Computed values

Within r2SCAN meta-GGA, a Ga atom (bonded to 4 O; 3.52 Å from the defect) at an O vacancy holding two H (charge +2; as one H on metal and a hydroxyl; the missing O was bonded to 2 Ga; nearest metals Ga at 1.8 Å, Ga at 2.0 Å, Ga at 2.7 Å, In at 3.3 Å and In at 3.5 Å) in non-crystalline In-Ga oxide of metal composition In:Ga = 1:2 (remark: such values missed their lab check; a learned potential made the glass) is found to have a quadrupole coupling C_Q of ⁷¹Ga of 19.1 MHz and a field-gradient asymmetry η of 0.48.

Manganese atoms randomly occupying ruthenium lattice sites in Ru (ruthenium metal) (P63/mmc) (3.1 per 100 lattice sites, begun with parallel moments) was studied in DFT (PBEsol), where its typical distance from Mn to the nearest Mn equals 3.69 Å, its typical distance from Mn to the nearest Ru equals 2.58 Å and its typical distance from Ru to the nearest Ru equals 2.61 Å.

Within r²SCAN on HSE06 geometries, Pt_i in 4H-silicon carbide (P63mc) (4H polytype, charge +1, spin 1/2, about C1 symmetry, nucleus: Si with 3 C at 1.79 to 2.03 Å and 1 Pt at 2.14 Å, 2.95 Å from the atom with the most spin) is found to have a net spin on the atom (in its Voronoi cell) of 0.012 electrons.

Within r²SCAN+rVV10, an Cr adatom on a free-standing 1H-MoS2 monolayer with a single top-side S vacancy, biaxially stretched by 2% (where it lands from below) (remark: this method missed its lab check) is found to have a height above the sheet's mid-plane of -2.88 Å.

Bi on La's site in hexagonal La2O3 (P-3m1) (net spin 1 μB at charge +1 and 0 μB at charge 0) was studied in r2SCAN meta-GGA (remark: one charge is never the lowest (negative U); such values missed their lab check), where its effective phonon energy (charge +1, along the +1/0 configuration coordinate) equals 30 meV, its relaxation energy (charge 0, from the geometry of charge +1) equals 0.73 eV, its Huang Rhys factor (charge 0, from the geometry of charge +1) equals 17, its effective phonon energy (charge 0, along the +1/0 configuration coordinate) equals 34 meV and its emission width at 0 K (electron capture at charge +1) equals 0.45 eV.

the ScSi(010) slab with one Ge atom substituted at the Si site 2.1 Å below its Sc-terminated surface (axes c < a < b) was studied in r²SCAN+rVV10 on rescaled rev-vdW-DF2 geometries (remark: the same calculation in rev-vdW-DF2 missed its lab check on pure metals; run without spin, though it may be magnetic; reference state: run without spin, though it may be magnetic), where its segregation energy (from the like site 5.4 Å deep, negative if this site is favored) equals 0.00 eV.

the aqueous conversion of [Ce(C5H7NO4)(H2O)5]⁺ (square antiprismatic, doublet, ligand bound by 1 amine N and 2 carboxyl O) to [Ce(C5H7NO4)(H2O)6]⁺ (tricapped trigonal prismatic, doublet, ligand bound by 1 amine N and 2 carboxyl O) (balanced by liquid water; ligand, in any protonation state: L-glutamate) was studied in PBE0-D3(BJ)/SMD//B3LYP-D4 with no outer waters (remark: not checked against measurements), where its standard Gibbs energy change at 25 °C equals 10.2 kJ/mol.

Within ωB97M-V//ωB97X-D3(BJ), gaseous Sc(NHMe)3 (name: tris(methylamido)scandium) (remark: the ion is at best metastable) is found to have a Sc 4s share of the extra electron's orbital in the relaxed anion of 36 %, a Sc 3d share of the extra electron's orbital in the relaxed anion of 24 %, a share of the extra electron's orbital in the relaxed anion that lies outside the free atoms' occupied shells of 34 % and a root-mean-square radius of the extra electron's orbital in the relaxed anion of 2.9 Å.

Within PW6B95-D3(BJ)//ωB97X-D3(BJ), the reactant complex of the gas-phase insertion Si(CH3)3(N(CH3)2) + GeH2 → CH3GeH2Si(CH3)2N(CH3)CH3 (singlet) (remark: not checked against measurements) is found to have an enthalpy at 298 K relative to the separated reactants of -111.1 kJ/mol.

Within PBEsol on HSE06 geometries, the Ga_Mg–Na_Mg complex in MgO (magnesia) (Fm-3m) (charge -1, spin 1/2, about C2v symmetry, nucleus: Mg with 6 O at 2.03 to 2.12 Å, 4.31 Å from the atom with the most spin, mean of 2 alike) (remark: this charge is never the stable one; the isotropic part lacks core polarization) is found to have an isotropic ²⁵Mg hyperfine coupling a of -8.94 MHz and an axial ²⁵Mg hyperfine coupling b (A∥ = a + 2b) of -0.28 MHz.

The Be_Al–v_As complex in zincblende aluminum arsenide (charge 0, atom: Be with 3 As at 2.21 to 2.22 Å, part of the defect) was studied in r²SCAN ΔSCF (remark: such values missed their lab check, which had only other elements; one k-point can split like atoms by about 0.3 eV; functionals differ on Be's initial-state shifts; less sure, as charge may have moved towards the hole), where its final-state (screening) part of the Be 1s shift (relative to Be on Al's site at charge -1) equals 0.20 eV.

Within PBE0-D3(BJ)/SMD//B3LYP-D4, the aqueous cleavage of the Ga-O bond of Ga(OH)2(H2O)-OSn(OH)3 (a cluster model of an oxide of In, Ga, Zn or Sn, such as IGZO or ITO) by water (3 further explicit waters, in pure water, hydrolysis) (remark: this method missed its lab check; the metal has fewer neighbors than in many solids, so may react far more easily than its film; the metal may hold too few waters; ωB97M-V's barriers on metals are below measured ones; forms with a further bridge, which can be much lower, were left out) is found to have a Gibbs energy barrier at 25 °C (largest rise from the reactants or any minimum reached first) of 29.9 kJ/mol and a log10 of the Eyring rate per bond in s⁻¹ (25 °C, in pure water) of 7.6.

Within HSE06 ΔSCF on r²SCAN geometries, the Si_Ge–Si_Ge complex in hexagonal germania (charge 0, atom: O with 2 Si at 1.62 to 1.63 Å, 1.6 Å from the defect) (remark: such values missed their lab check) is found to have a core-level O 1s binding-energy shift (relative to the perfect crystal) of 0.26 eV.

gaseous YOF (name: fluorooxoyttrium) was studied in binary-encounter-Bethe (BEB) theory on Hartree-Fock orbitals with an ωB97M-V threshold (remark: not checked against measurements), where its electron-impact ionization rate coefficient (Maxwellian electrons, kT = 2 eV) equals 2.9e-16 m³/s, its electron-impact ionization rate coefficient (Maxwellian electrons, kT = 3 eV) equals 2e-15 m³/s, its electron-impact ionization rate coefficient (Maxwellian electrons, kT = 5 eV) equals 1.1e-14 m³/s and its electron-impact ionization rate coefficient (Maxwellian electrons, kT = 10 eV) equals 5.3e-14 m³/s.

An O atom (bonded to 2 In and 1 Ga; 3.15 Å from the defect) at an O vacancy holding two H (charge +2; as one H on metal and a hydroxyl; the missing O was bonded to 1 In and 2 Ga; nearest metals Ga at 1.8 Å, Ga at 2.0 Å, In at 2.6 Å, In at 3.3 Å and In at 3.3 Å) in non-crystalline In-Ga oxide of metal composition In:Ga = 2:1 was studied in HSE06 on r²SCAN geometries (remark: such values missed their lab check; a learned potential made the glass; includes a lasting rearrangement of the glass), where its quadrupole coupling C_Q of ¹⁷O equals 5.44 MHz.

Within rev-vdW-DF2 on r²SCAN+rVV10 geometries, one Ar atom in amorphous Ta3N5 (remark: not checked against measurements; a learned potential made the glass; in some cells counted from a lower form of the glass) is found to have a solution energy at the lowest site (from the free gas, negative if bound, median over 5 cells) of 1.48 eV.